DFT results

- ordered K₁.₅Rb₀.₅S (P4̄m2), at 0.5 GPa: DFT (PBEsol) (remark: without LO-TO splitting) highest Γ-point phonon frequency 190 cm^-1
- MnZn₃Se₄ (P4̄3m): PBEsol+DMFT largest paramagnetic-state d-shell local moment at long times 4.691 μB, max. d-shell μ_inst 4.724 μB